First-principles data

| Formula | Symmetry | Case | Functional | WF [eV] | experimental value |
|---|---|---|---|---|---|
| C40 NbSi₂ | P6₂22, #180 | (0001) face, 10.9-Å-thick slab | PBEsol | 4.1 | NbSi2 (P6222): work function = 4.18 eV (298 K) |